Calculated properties

We ran HSE03 on BiSbSeTe2 (space group Cm) and found that its computed band gap is 0.15 eV. When Cd2ZnS2Se (space group P3m1) is calculated with WC, the computed band gap is 0.46 eV. When WMoO6 (space group P4cc) is calculated with GGA-PBEsol, the computed band gap is 0.81 eV. We ran HSE06@PBE on β-Sn₃N₄ (space group P6₃/m, hexagonal) and found that its computed band gap is 1.30 eV. Experimentally, Sn3N4 (γ, spinel, Fd-3m) has a band gap of 1.55 eV.